Within PBE+D4, the InAl₂PAs₂(100) surface [Imm2] (4.1 Å thick film) is found to have a CBM depth below vacuum of 3.74 eV.